DFT results

H-covered Si(001)-2×1, strained by −1.5% in its plane, reaction SiCl2(g) + H* → SiHCl2* (insertion in a surface bond) at a surface Si atom, 2.29 nm² cell by transition-state theory on r²SCAN+rVV10 (remark: not checked against measurements) => log10(rate/s⁻¹) per free site from the gas at 1 Torr, 400 °C 1.4, log10(rate/s⁻¹) per free site from the gas at 1 Torr, 600 °C 1.4, log10(rate/s⁻¹) per free site from the gas at 1 Torr, 800 °C 1.5, log10(rate/s⁻¹) per free site from the gas at 1 Torr, 1000 °C 1.6, log10 k (s⁻¹) for barrier crossing from the adsorbed state, 400 °C 8.6, log10 k (s⁻¹) for barrier crossing from the adsorbed state, 600 °C 9.4
a-SiO2 with 4.1 F atoms/nm², etch step (*O)2SiF2 + CH3F(g) → (*O)SiF3 + *OCH3 (CH3F breaking the Si-O back bond), 1.45 nm² slab cell, reaction at the Si with starting bonds of 1.56 and 1.58 Å to F and 1.60 and 1.61 Å to O, of which the 1.61 Å one is cleaved by transition-state theory on HSE06-D3(BJ)//r²SCAN+rVV10 with a CCSD(T) cluster correction (remark: r2SCAN+rVV10 missed its lab check on barriers; one patch of a glass that a learned potential made; one site of one small amorphous model; the surface is metastable, as it has a lower form) => log10(r/s⁻¹) for barrier crossing per vacant site from the gas at 1 Torr and 25 °C -38.6, log10(r/s⁻¹) for barrier crossing per vacant site from the gas at 1 Torr and 250 °C -21.2, log10(r/s⁻¹) for barrier crossing per vacant site from the gas at 1 Torr and 600 °C -11.7, log₁₀ of the surface reaction rate constant k (s⁻¹) from the adsorbed state at 25 °C -33.4, log₁₀ of the surface reaction rate constant k (s⁻¹) from the adsorbed state at 250 °C -14.4, log₁₀ of the surface reaction rate constant k (s⁻¹) from the adsorbed state at 600 °C -4.3